DFT results

Tm6AgTe2 in P-62m | DFT (PBEsol) | shear modulus of elasticity 38 GPa | E-modulus 96 GPa
monoclinic Pr6Dy9H4O15F11 in Cm, calcium replacing dysprosium | the study of a defect (r2SCAN, against HSE06's band edges) | dopant defect formation energy with EF at the centre of the gap 1.18 eV
orthorhombic As2Se3 in Pna21 | r2SCAN+D4 | bulk modulus 15 GPa [experiment: As2Se3 (amorphous): bulk modulus = 14 GPa]
trigonal K2Ca6As in P-3m1 | r2SCAN+rVV10 | ρ_calc 1.56 g/cm³ | E_hull (compound itself excluded from the hull) 122 meV/atom | cohesive energy of the solid 2.29 eV atom⁻¹ | total density of states (TDOS) at EF 0.67 per eV per atom
orthorhombic ordered K0.5Na0.5GaO2 in P2221, zinc replacing gallium | the study of a defect (r2SCAN, against HSE06's band edges, with one trapped carrier's self-interaction removed) | dopant defect formation energy with EF at the centre of the gap 0.45 eV
Sc3O4F in Pnma | derived from the study of a defect (r2SCAN, against HSE06's band edges), and from the study of self-trapping (r2SCAN, with the carrier's self-interaction removed) | ΔE for replacing h⁺ with H⁺ -1.76 eV
monoclinic ordered CaMg0.2Cd0.8O2 in C2/m | r2SCAN+rVV10 | magnetic moment 0.0 μB/atom
spinel ZnGa2O4, (100) face | r2SCAN meta-GGA | VBM depth below vacuum 6.3 eV
tetragonal AuInS2 in P42/m | HSE06+D3 | ΔEf -0.3 eV atom⁻¹
tetragonal Sc3Ti4WN8 in I4/mmm, (110) face | RPA, on RPBE's structures | E_ads^RPA(CO) -1.12 eV
Ga11AlO18 in Cm | HISS | computed electronic band gap at the HISS level 5.55 eV
MgVO2 in P2/c, neutral Mg vacancy, Mg-rich | r2SCAN meta-GGA | formation enthalpy 1.8 eV
rhombohedral ordered RuTe1.625S0.375 in R3 | r2SCAN+rVV10 | bulk modulus 130 GPa
cubic HfAs2O7 in Pa-3 | r2SCAN meta-GGA | computed energy band gap 4.7 eV
ZrF2 in P63/mmc | HSE06 hybrid DFT | computed energy band gap 2.4 eV
ThZr2N in Cmmm | r2SCAN meta-GGA | ΔEf -1.0 eV atom⁻¹
MnCoPtSn in Pmmn | r2SCAN meta-GGA | mean atomic volume 15 Å³ per atom
tetragonal LiAl2AsS2 in I-4m2 | r2SCAN+rVV10 | computed energy band gap 2.4 eV
tetragonal Gd4Cu2O in I4/mmm, (213) face | r2SCAN meta-GGA | E_surf 1.0 J/m2
triclinic AgCd4Sc(BF4)4F12 in P-1 | HSEsol | magnetic moment 0.0 μB/atom
SnMo3O8 in P3m1 | HSE06 hybrid DFT | computed minimum direct band gap 2.44 eV | ρ_calc 6.63 g/cm³
monoclinic Ni8OSe15 in Cm | r2SCAN meta-GGA | max. atomic moment 1.26 μB | magnetization 0.03 T | magnitude of the spin polarisation P at the Fermi energy 0.00 %
LiSr4SbS3 in P63/mmc | r2SCAN+rVV10 | ΔEf -2.0 eV atom⁻¹
cubic Co2AuSe4 in Fd-3m | r2SCAN+rVV10 | magnetic moment 0.0 μB/atom
triclinic GdAg7ZnSn3Te4Se8 in P1 | r2SCAN+rVV10 | ρ_calc 5.90 g/cm³ | E_hull (compound itself excluded from the hull) 129 meV/atom | cohesive energy of the solid 3.29 eV atom⁻¹
triclinic Cs2BaZn4Ga4Sb8O32 in P1 | HSE06 hybrid DFT | computed energy band gap 3.4 eV
hexagonal BeTe in P63mc, (10-10) face | r2SCAN meta-GGA | E_surf 0.5 J/m2
orthorhombic Ta2Si3As in Cmcm | r2SCAN meta-GGA | bulk modulus 172 GPa
monoclinic Ba3Mo2O8 in C2 | r2SCAN+U | ρ_calc 5.53 g/cm³ | E_hull (compound itself excluded from the hull) 73 meV/atom
CsCl-type MgAg, (110) face | r2SCAN meta-GGA | vacuum work function 4.1 eV
Ge2NbN4 in P63/mmc | r2SCAN meta-GGA | mean atomic volume 12 Å³ per atom
trigonal PbAl2S3 in P-3m1 | r2SCAN meta-GGA | shear modulus of elasticity 14 GPa | E-modulus 35 GPa